DFT results

BaSnTe2 (R-3m) by LDA → V/N 36.0 Å³/atom
triclinic Ge3I4SiTe4 (P1, #1) by BEEF-vdW → V/N 41.6 Å³/atom
tetragonal Cu3Ir (I4/mmm, #139) by r²SCAN+rVV10 → V/N 12.1 Å³/atom
Ga6N3PAs2 (P31m) by PET-OMAD-S (machine-learned potential) → V/N 16.2 Å³/atom
triclinic Cu4MgSe3Te2 (P1, #1) by PBEsol → V/N 22.7 Å³/atom
monoclinic PbS4Sn (P2_1/c, #14) by r²SCAN+rVV10 → V/N 26.3 Å³/atom
Cu3AgCl4 (I-42m), -0.8% biaxial strain in the (001) plane by r2SCAN → V/N 20.8 Å³/atom
HfTe2 (P63mc), at 6 GPa by rVV10 → V/N 27.7 Å³/atom